DFT (PBEsol) run on ordered Cd₀.₂₅Zn₀.₇₅Se₀.₂₅Te₀.₂₅S₀.₅ [Pmm2] finished: formation energy = -0.61 eV/atom
HSE06 hybrid DFT run on BaCaBiF [P4/nmm] (remark: doubtful: it includes the strain energy of another functional's geometry) finished: formation energy = -2.12 eV/atom
r2SCAN meta-GGA run on AgAuIn2 [P-3m1] finished: formation energy = -0.16 eV/atom
DFT-LDA run on Al₆CuIrTi [P4mm] (remark: doubtful: it includes the strain energy of another functional's geometry) finished: formation energy = -0.23 eV/atom
vdW-DF-cx run on BiCl₆In [P312] finished: formation energy = -1.27 eV/atom
PET-OMat-S+D3(BJ) (machine-learned potential) run on Cd₃PbSTe₃ [P3m1] finished: formation energy = -0.33 eV/atom
DFT (PBEsol) run on Cd3ZnSe3Te [Pm] finished: formation energy = -0.53 eV/atom
DFT-LDA run on CdKNaS₄Sn [I4̄] (remark: doubtful: it relaxed to a cell whose proportions differ from the given one's by over 8%) finished: formation energy = -0.91 eV/atom
PET-MAD-S 1.6 (machine-learned potential) run on Mg2Y2CuAu3 [I4mm] finished: formation energy = -0.60 eV/atom
r2SCAN+SOC run on PdPtScSn [F4̄3m] finished: formation energy = -0.93 eV/atom
optB88-vdW run on Ag₄ScY [Cmmm] (remark: doubtful: it includes the strain energy of another functional's geometry) finished: formation energy = -0.35 eV/atom
HSE06 hybrid DFT run on ordered In₀.₂Al₀.₈As₀.₂Sb₀.₈ [R3m] finished: formation energy = -0.31 eV/atom
optPBE-vdW run on W2VC2Si [Amm2] (remark: doubtful: it includes the strain energy of another functional's geometry) finished: formation energy = -0.08 eV/atom
MACE-MPA-0 (machine-learned potential) run on AgAlMoNb [P4mm] finished: formation energy = 0.09 eV/atom
DFT (PBEsol) run on Ge₄IrPd [P4/mmm] finished: formation energy = -0.26 eV/atom
optB86b-vdW run on Al₄Ir₃Pt [Pmmm] (remark: doubtful: it includes the strain energy of another functional's geometry) finished: formation energy = -0.93 eV/atom